[LAK on r2SCAN geometries] Zr-substituted α-Ga2O3 (R-3c, 1.56% Zr on the Ga site, 6.5×10²⁰ cm⁻³), periodically doped with neutral impurities, r2SCAN cell parameters from before doping, excluding SOC (remark: not checked against measurements): Fermi velocity relative to that of the undoped band, corrected for supercell zone folding = 0.98, Bloch spectral weight of the unfolded band at the Fermi level EF = 98 %, Zr band character at EF = 0.4 %, pre-doping band weight on the replaced atom at EF = 0.9 %